Simulation summary

Compound, Symmetry, Method, Remark, r2SCAN dissociative adsorption energy of NH3 (adjacent fragments) [eV]
Cu2TiTe3(100) surface, C2/m, r²SCAN, "on (100), next to Te", 2.79
Tm2V3Ge4(010) surface, Pnma, r²SCAN, "on (010), N next to Tm and V, H to Ge, Tm and V", -1.24